compound & space group & case & functional & remark & result \\
\hline
AlZr & Cmcm, orthorhombic & Cl at a vacancy of Al near Al on Zr's site & PBEsol + defect scattering theory & not checked against measurements; may depend on the cell's size & average residual resistivity per at.% over crystal directions, dilute limit 57.8 μΩ cm per at.% \\
reaction AlH3(N(CH3)3)* → AlH3* + N(CH3)3* on Al-terminated Al3Ta(110) precovered with 5.7 I per nm² & - & 1.4 nm² cell & harmonic transition-state theory on RPBE//rev-vdW-DF2 & the surface itself rearranges; the layer rearranges into a higher form than its reference, and a lower one may exist; only an estimate, as no saddle converged; may be too fast, as any rise to the separated fragments isn't counted & log10 of the reactive uptake coefficient at 300 °C, excluding site blocking by the layer -9.8 \\
aqueous [Cr(C2HO4)(H2O)4]²⁺ & - & octahedral, quartet, ligand bound by 2 carboxyl O, protonated at carboxyl O; ligand, in any protonation state: oxalate & B3LYP-D4/C-PCM with 12 explicit outer waters & - & mean chromium–carboxyl oxygen bond length 1.996 Å; mean bond length ⟨Cr–O$_w$⟩ 1.994 Å; no. of H-bonds donated to outer H₂O 9; number of hydrogen bonds accepted from outer-sphere water molecules 2 \\
amorphous GeO$_2$ network & - & reaction Ge-O + HCl → Ge-Cl + H-O of one molecule with one Ge-O bond, at one 1.75 Å bond picked for a low transition state, with the attacked Ge bonded to 4 O, and the leaving O to 2 Ge at an angle of 128° to the bond & r2SCAN on r2SCAN+rVV10 geometries & the same calculation in r2SCAN+rVV10 missed its lab check on reaction energies; a learned potential made the glass & product-state energy with the free molecule plus empty glass as the zero of energy (negative = more stable) -0.15 eV \\
aqueous complexation reaction Hg(NO$_3$)(H$_2$O)$_5$⁺ + NO$_3$⁻ = Hg(NO$_3$)$_2$(H$_2$O)$_4$⁰ + H$_2$O & - & ligand, in any protonation state: nitrate & ωB97M-V/SMD//B3LYP-D4 with 12 explicit outer waters & this method missed its lab check; the method's mean absolute error on like measurements is 2.5 log units & log10 K$_{assoc}$ at T = 25 °C -2.2; Δ$_r$G° at 25 °C 12.6 kJ/mol \\
a free-standing (0001) film of 6 cation layers cut from wurtzite (P63mc) ZnO & - & 2×2 cell, with 4 × (NH2⁻ added on the positive face and H⁺ added on the negative face) per 36 Å² cell & r2SCAN+rVV10 & not checked against measurements & cation layer 1–2 spacing (numbering from the +P face) 2.477 Å; cation layer 2–3 spacing (numbering from the +P face) 2.621 Å; cation layer 3–4 spacing (numbering from the +P face) 2.608 Å; cation layer 4–5 spacing (numbering from the +P face) 2.609 Å; cation layer 5–6 spacing (numbering from the +P face) 2.602 Å \\
GaN(0001), with three Cl for every four top Ga atoms & - & band of the Ga-Cl stretch of Cl bonded to Ga (3 modes per cell), 1.0 nm² cell & rev-vdW-DF2 & the slab has an unscreened polarization field & average length of the bonds undergoing the stretching vibration 2.187 Å \\
α-cristobalite SiO$_2$(101) surface with a single-silanol density of 4.9 nm⁻² & - & reaction O-Sb(OEt)2* + Te(SiMe3)2 → O-Sb(OEt)(Te(SiMe3))* + SiMe3(OEt) (ligand swap with a co-reactant; following O-H* + Sb(OEt)3 → O-Sb(OEt)2* + EtOH; the grafted Sb is bonded to one O of the surface), 1.63 nm² cell & r2SCAN+rVV10 & not checked against measurements; includes a rearrangement after desorption & E$_{des}$ of the gaseous product -0.14 eV \\
gaseous Ru(OAc) & - & name: (acetato)ruthenium & G0W0@ωB97X-D3(BJ)//ωB97X-D3(BJ) & not checked against measurements & binding energy of the occupied level numbered 1 from the HOMO, degenerate sets counted once 7.8 eV; binding energy of the occupied level numbered 2 from the HOMO, degenerate sets counted once 8.1 eV; binding energy of the occupied level numbered 3 from the HOMO, degenerate sets counted once 9.2 eV; binding energy of the occupied level numbered 4 from the HOMO, degenerate sets counted once 9.6 eV; binding energy of the occupied level numbered 5 from the HOMO, degenerate sets counted once 10.2 eV; binding energy of the occupied level numbered 6 from the HOMO, degenerate sets counted once 10.8 eV \\
gas-phase abstraction reaction of IrF$_6$ with GeH$_3$ to give IrF$_5$ and GeH$_3$F & - & - & ωB97X-D3(BJ) & - & new Ge–F bond length in the second product 1.75 Å; Mayer bond order between the newly bonded Ge and F atoms in the second product 0.92; Ge Hirshfeld charge (product 2) 0.41 e \\
amorphous indium-gallium oxide (2:1 In:Ga) & - & In atom (bonded to 6 O at 2.11 to 2.28 Å), defect-free, quenched sample 5 & r2SCAN with semicore states & such values missed their lab check, which had only other elements; a learned potential made the glass & ¹¹⁵In C_Q 182 MHz \\
one Pt adatom on strained Ta(110) (ε$_{xx}$ = ε$_{yy}$ = +1.5%) & - & - & transition-state theory on PBEsol with r2SCAN+rVV10's prefactor & not checked against measurements & k$_{hop}$ per path along the easiest direction (T = 25 °C) 1.8 s⁻¹; k$_{hop}$ per path along the easiest direction (T = 100 °C) 420 s⁻¹; k$_{hop}$ per path along the easiest direction (T = 250 °C) 210000 s⁻¹; k$_{hop}$ per path along the easiest direction (T = 400 °C) 6.4e+06 s⁻¹ \\
BAs (F-43m) with Ge replacing 1.56% of the B atoms (5.7×10²⁰ cm⁻³) & - & periodic array of neutral dopants, at the undoped r2SCAN lattice, no spin-orbit coupling & LAK on r2SCAN geometries & not checked against measurements & electron Fermi energy (E$_F$ − E$_c$) with the donors replaced by host atoms and their electrons compensated by jellium 0.192 eV \\
monoclinic ZrO$_2$ & P2$_1$/c, monoclinic & N$_{O}$–Mg$_{Zr}$ complex, charge +2, at a 3-fold site of O, C1 symmetry, local vibrational mode: the 2nd highest of 2, an asymmetric O-N-O stretch & PBEsol at r2SCAN's lattice & its lab check passed, but had no case like this & ω$_{harm}$ 929 cm^-1 \\
Rh(111) with 4.0 Br/nm² on the terrace & - & etch step *RhBr2 + *Br → RhBr3(g) (the Rh is an adatom, and takes Br from the terrace), 0.99 nm² cell & rev-vdW-DF2//r2SCAN+rVV10 & not checked against measurements; its electronic state is in doubt; r2SCAN+rVV10's magnetism here may be an artefact; the open-shell product is less sure & desorption energy (E$_{des}$) of the gas-phase product 5.04 eV \\
H/Si(110) surface, H-covered everywhere but the reaction site & - & reaction SiCl4(g) → SiCl3* + Cl* (dissociative adsorption) at two top atoms that face each other across a trough (bare Si and bare Si), 1.25 nm² cell & r2SCAN+rVV10 & - & d(Si–Si) at the TS (bond formed) 3.36 Å; d(Cl–Si) at the TS (bond formed) 2.66 Å; d(Si–Cl) at the TS (bond cleaved) 2.13 Å; minimum possible magnitude of the imaginary frequency at the saddle point 123 cm^-1 \\
gaseous C2F5 & - & name: pentafluoroethyl radical & binary-encounter-Bethe (BEB) theory on G0W0 levels//ωB97X-D3(BJ) & not checked against measurements & k$_{ion}$ (Maxwellian electrons, k$_{BT}$ = 2 eV) 3e-17 m³/s; k$_{ion}$ (Maxwellian electrons, k$_{BT}$ = 3 eV) 3.7e-16 m³/s; k$_{ion}$ (Maxwellian electrons, k$_{BT}$ = 5 eV) 4e-15 m³/s; k$_{ion}$ (Maxwellian electrons, k$_{BT}$ = 10 eV) 3.3e-14 m³/s \\
PdMg$_2$ & Fd$\bar{3}$m, cubic & r2SCAN structure & PBEsol & - & ballistic-limit conductance per cross-sectional area, current crossing the (001) plane 0.464 ×10¹⁵ S/m²; ballistic-limit conductance per cross-sectional area, current crossing the (110) plane 0.468 ×10¹⁵ S/m²; ballistic-limit conductance per cross-sectional area, current crossing the (111) plane 0.459 ×10¹⁵ S/m² \\
In-Ga-Zn oxide (amorphous, 1:1:4 metal atomic ratio) & - & O atom (neighbours Ga at 1.81 Å (which has 4 O), Zn at 1.86 Å (4 O), Zn at 1.93 Å (4 O)), defect-free, quenched sample 6, 1 eV broadening, energy scale calibrated to ZnO's measured peak & r2SCAN with a full core hole & such values missed their lab check; a learned potential made the glass & oxygen K-edge XAS onset (0.25 Mb cross-section threshold) 532.38 eV; intensity-weighted mean energy of the O K-edge absorption (528–548 eV) 538.79 eV; X-ray absorption peak energy E$_p$ (O K edge, 1st of 4 peaks) 535.0 eV; O K-edge NEXAFS peak energy (2nd peak out of 4) 536.7 eV; E$_{peak}$ (O K-edge absorption, peak 3 of 4) 540.9 eV; E$_{peak}$ (O K-edge XAS, peak 4 of 4) 542.7 eV \\
In-Ga-Zn oxide (amorphous, 1:4:1 metal atomic ratio) & - & O atom (bonded to 3 Ga; 3.84 Å from the defect) at interstitial H (charge -1; as H on metal; nearest metals In at 1.7 Å, Ga at 2.6 Å, In at 2.7 Å, Ga at 2.8 Å and Zn at 2.8 Å) & r2SCAN & not checked against measurements; a learned potential made the glass; usually not the lowest form at this charge; without the cell's charged background, about 0.2 eV higher per unit of positive charge; with the core hole its sign may differ & ΔE$_B$(O 1s, initial state) with respect to the pristine-film O average 0.62 eV; O 1s binding energy shift without final-state effects, relative to the same atom in the absence of the defect 0.04 eV \\
Pb2ZrTiO6 & R3m & Ru on Zr's site & r2SCAN & - & minimum Ru–O interatomic distance in charge state +4 1.82 Å; Ru off-site displacement, q = +4 0.20 Å; minimum Ru–O interatomic distance in charge state +3 1.82 Å; Ru off-site displacement, q = +3 0.17 Å; minimum Ru–O interatomic distance in charge state +2 1.84 Å; Ru off-site displacement, q = +2 0.15 Å \\
amorphous gallium-zinc oxide (2:1 Ga:Zn) & - & O atom (bonded to 2 Ga and 2 Zn; 2.54 Å from the defect) at an O vacancy holding one H (charge -1; as H on metal; the missing O was bonded to 2 Ga and 1 Zn; nearest metals Ga at 1.4 Å, Zn at 1.8 Å, Ga at 2.2 Å, Ga at 3.1 Å and Ga at 3.2 Å) & r2SCAN & not checked against measurements; a learned potential made the glass; metals trap two of the electrons; without the cell's charged background, about 0.2 eV higher per unit of positive charge; with the core hole its sign may differ & ΔE$_B$(O 1s, initial state) with respect to the pristine-film O average 0.86 eV; O 1s binding energy shift without final-state effects, relative to the same atom in the absence of the defect 0.23 eV \\
substitutional Si on a top-layer site of the ferromagnetic Ni(100) surface & - & - & BEEF-vdW on rescaled rev-vdW-DF2 geometries & the same calculation in rev-vdW-DF2 missed its lab check on pure metals & ΔE for host + Si(s) → host with Si replacing one Ni + Ni(s, ferromagnetic) -1.62 eV; solute segregation energy (zero at the corresponding site 5.2 Å deep, negative where this site is more stable) -0.10 eV \\
amorphous Si$_{40}$O$_{40}$N$_{18}$C$_{10}$H$_{14}$ cell representing SiOCN with 11 at.% H & - & reaction Si-C + H2S → Si-SH + H-C of one molecule with one Si-C bond, at one 1.88 Å bond picked as typical, with the attacked Si bonded to 2 O, 1 N and 1 C, and the leaving C to 4 Si at angles of 105°, 111° and 122° to the bond, at the transition state & r2SCAN+rVV10 & the glass is a bond-switching model & imaginary frequency ν‡ with the rest of the glass network frozen 332 cm^-1; Si···C separation of the attacked centre and the leaving atom 2.14 Å; internuclear distance r between the attacked silicon and the sulfur of the attacking molecule 2.44 Å; S–H distance (S from the molecule, H the transferred atom) 1.81 Å; distance between the leaving-group carbon and the transferring hydrogen 1.23 Å \\
free-standing puckered SnSe ML with Ga at one Sn site & - & - & dielectric-dependent range-separated hybrid r2SCAN & one charge is never the lowest in HSE06 (negative U); such values missed their lab check & (+/0) defect level above the top of the valence band 1.09 eV; donor ionization energy (+/0) 1.10 eV; ε(+1/0) vs. vacuum -4.00 eV; acceptor ionization energy (0/-) 1.02 eV; (0/-) defect level below the bottom of the conduction band 1.17 eV; ε(0/-1) vs. vacuum -4.06 eV \\
EtSH adsorbed on AlN(0001), with three F for every four top Al atoms & - & coverage 1.00 per nm², intact & r2SCAN+rVV10 & not checked against measurements; the slab has an unscreened polarization field; a bond of the surface opens & E$_{ad}$ (negative values indicate attraction to the surface) -2.14 eV \\
BP (space group F-43m) doped with O to 1.3×10²¹ cm⁻³ (3.12% substitution of P) & - & periodic array of neutral dopants, at the undoped r2SCAN lattice, site symmetry 3m, no spin-orbit coupling & TASK on r2SCAN geometries & not checked against measurements & host-core-aligned shift of the valence band maximum (VBM) with doping -0.148 eV; retained spectral weight at the valence band maximum (VBM) 79 %; projection of the VBM state onto O 1.8 %; exchange splitting of the valence band maximum (minority minus majority spin) 0.068 eV; conduction-band shift ΔE$_c$ relative to the undoped crystal, aligned at the host cores 0.073 eV; Bloch spectral weight of the CB edge 89 % \\
bare (001) surface of C54-TiSi$_2$ & - & C atom (in CH3Cl2Si; bonded to 3 H and Si) of reacted SiMeCl3 (split into CH3Cl2Si (on Si and Ti) and Cl (on Ti)), coverage 0.64 per nm² & r2SCAN ΔSCF on r2SCAN+rVV10 geometries & its lab check passed, but had no case like this; the thin slab distorts; the surface is metastable, as it has a lower form; other products may be lower; a charge-transfer final state, so the main line may lie higher & binding energy of the C 1s photoemission line (zero at the Fermi level, calibrated using one measured line) 284.80 eV \\
Mo$_3$Si & Pm$\bar{3}$n, cubic & point defect N$_{i}$, most stable site, N next to 1 Si and 2 Mo & r2SCAN & rough, from a coarse k-mesh & defect relaxation volume 9.4 Å3 \\
acid dissociation [Sn(C$_6$H$_5$O$_2$)(H$_2$O)$_2$]⁺ ⇌ [Sn(C$_6$H$_4$O$_2$)(H$_2$O)$_2$] + H⁺ in water & - & ligand, in any protonation state: catecholate & ωB97M-V/C-PCM//B3LYP-D4 with no outer waters and a literature proton hydration energy & the same calculation in ωB97M-V/SMD missed its lab check & ionisation constant pKa at 25 °C -4.4 \\
fluorinated α-Al2O3(0001), with 15.3 bridging F per nm² & - & band of the antisymmetric Al-F stretch of F bonded to two Al (mixed with the Al-F stretch of F bonded to two Al; the higher in wavenumber of 2 such; 2 modes per cell), 1.4 nm² cell & rev-vdW-DF2 & - & average length of the bonds undergoing the stretching vibration 1.830 Å \\
C & Fd-3m & Be on C's site next to a vacancy of C, in its lowest form at each charge & DD-r2SCAN & - & P$_{min}$ (q = -2, E$_F$ at VBM), lowest principal value of the elastic dipole tensor P$_{ij}$ (P > 0 for expansion) -12.0 eV; middle principal elastic dipole moment at charge -2, Fermi level at VBM (sign convention: positive expands the crystal) 14.7 eV; largest eigenvalue of the defect force-dipole tensor at charge -2, with the Fermi level at the valence band edge (positive when the defect expands the lattice) 14.7 eV \\